When gaseous BClI (name: chloroiodoboron) is calculated with ωB97M-V//ωB97X-D3(BJ), the contribution of boron 2p atomic orbitals to the molecular orbital that loses an electron on vertical ionization is 33 %, the contribution of boron 2s atomic orbitals to the molecular orbital that loses an electron on vertical ionization is 24 %, the contribution of iodine 5p atomic orbitals to the molecular orbital that loses an electron on vertical ionization is 21 %, the contribution of chlorine 3p atomic orbitals to the molecular orbital that loses an electron on vertical ionization is 13 %, the proportion of the orbital vacated on vertical ionisation lying outside the occupied shells of the free atoms is 9 % and the r_rms of the orbital vacated on vertical ionisation is 1.8 Å.

When cubic Rh in Fm-3m (stretched along [100] with all other stress components relaxed to a constant 2 GPa hydrostatic tension, stress and strain in excess of their hydrostatic values) is calculated with DFT-r2SCAN (remark: run without spin, though a magnetic state lies lower at the highest stress), the [010] lateral strain at a longitudinal tensile strain of 1% is -0.3 %, the [010] lateral strain at a longitudinal tensile strain of 2.5% is -0.7 %, the [010] lateral strain at a longitudinal tensile strain of 5% is -1.3 %, the [010] lateral strain at a longitudinal tensile strain of 7.5% is -1.9 % and the [010] lateral strain at a longitudinal tensile strain of 10% is -2.4 %.